Calculated properties

PdRh3Ni4As2P2 in I4mm
functional: DFT (r2SCAN)
longitudinal wave velocity of the polycrystalline aggregate: 5.611 km/s
polycrystalline shear wave velocity: 2.679 km/s
θ_D^el: 384.7 K

Hf3TiMo4N4 in I4mm
functional: DFT-PBEsol
longitudinal wave velocity of the polycrystalline aggregate: 6.486 km/s
polycrystalline shear wave velocity: 3.671 km/s
θ_D^el: 522.2 K

Nb2ZrVB3 in Cm
functional: hybrid DFT (HSE06)
longitudinal wave velocity of the polycrystalline aggregate: 7.201 km/s
polycrystalline shear wave velocity: 4.175 km/s
θ_D^el: 580.2 K

Fe5Co4Si3 in Imm2
functional: DFT-PBEsol
longitudinal wave velocity of the polycrystalline aggregate: 7.072 km/s
polycrystalline shear wave velocity: 3.785 km/s
θ_D^el: 572.3 K

GaAlBAs2P in C2
functional: PET-OMAD-S (machine-learned potential)
longitudinal wave velocity of the polycrystalline aggregate: 5.962 km/s
polycrystalline shear wave velocity: 3.353 km/s
θ_D^el: 419.4 K

TaNb2Ag6 in R-3m
functional: DFT-PBEsol
longitudinal wave velocity of the polycrystalline aggregate: 4.791 km/s
polycrystalline shear wave velocity: 2.503 km/s
θ_D^el: 326.4 K

cubic Pt3Al
functional: MACE-MPA-0 (machine-learned potential)
longitudinal wave velocity of the polycrystalline aggregate: 4.551 km/s
polycrystalline shear wave velocity: 2.265 km/s
θ_D^el: 306.2 K

ordered Ta3.5Nb0.5N3 in C2/m
functional: DFT (r2SCAN)
longitudinal wave velocity of the polycrystalline aggregate: 6.204 km/s
polycrystalline shear wave velocity: 3.478 km/s
θ_D^el: 506.6 K

Cs2MnI6 in Fm-3m
functional: PET-OMat-S (machine-learned potential)
longitudinal wave velocity of the polycrystalline aggregate: 1.492 km/s
polycrystalline shear wave velocity: 0.810 km/s
θ_D^el: 75.80 K

Ca2RuH6 in Fm-3m
functional: hybrid DFT (HSE06)
longitudinal wave velocity of the polycrystalline aggregate: 6.052 km/s
polycrystalline shear wave velocity: 3.681 km/s
θ_D^el: 556.3 K

cubic antiperovskite Ca3GeO
functional: DFT-PBEsol
longitudinal wave velocity of the polycrystalline aggregate: 6.287 km/s
polycrystalline shear wave velocity: 3.958 km/s
θ_D^el: 474.2 K

TaW2B6 in R-3m
functional: DFT-PBEsol
longitudinal wave velocity of the polycrystalline aggregate: 6.406 km/s
polycrystalline shear wave velocity: 3.437 km/s
θ_D^el: 552.4 K